DFT (LDA) predicts that a HfTaB₂(110) slab [#123] (t_film = 7.0 Å) has a calculated band gap of 0.00 eV.
PET-MAD-S 1.6 (machine-learned potential) gives a wurtzite CdSe(101̄0) slab (t_film = 3.7 Å) a surface energy of 0.29 J/m².
DFT-PBE predicts that the O_P defect in zinc blende GaP (1 in every 16 substituted) has a lattice constant a of 5.465 Å, a mean distance from the doped site to its 4 nearest neighbours of 2.164 Å and a change in volume per atom of -2.181 %.
DFT-PBEsol predicts that HfZrTi₂O₈ [#3] has a calculated band gap of 2.80 eV.
DFT-PBE gives the (100) surface of ZrCuSiAs [P4/nmm] (5.5 Å film) (remark: doubtful: the k-mesh, or the interpolation on it, may be too coarse) a density of states within about 0.2 eV of the Fermi level of 0.606 states/eV per atom.
DFT (LDA) predicts that a sheet of MoSSe [P63mc] (1 layer) (remark: doubtful) has an ionization energy of 5.36 eV.
DFT (LDA) predicts that a Cd₂ZnTe₃(112̄0) slab [#156] (t_film = 4.6 Å) has an ionization energy of 5.61 eV.
DFT (LDA) gives a NiAl₂(001) slab [#71] (t_film = 4.0 Å) a density of states within about 0.2 eV of the Fermi level of 0.711 states/eV per atom.
DFT-HSE06 gives a Cd₂AsCl(112̄0) slab [#156] (t_film = 6.6 Å) a calculated smallest direct gap of 1.738 eV.
r²SCAN+rVV10 predicts that a 2D sheet of Sb₄S₃Se₃ has an electron affinity of 4.39 eV.
DFT-r2SCAN gives a Cd₄HgTe₅(100) slab [#44] (t_film = 9.2 Å) (remark: doubtful: it includes the strain energy of another functional's geometry) a surface energy of 0.24 J/m².
PBE+D3(BJ) predicts that a 2D sheet of Sb₄AsTe₄Br [#8] (2-layer slab) (remark: doubtful) has an ionization energy of 5.18 eV.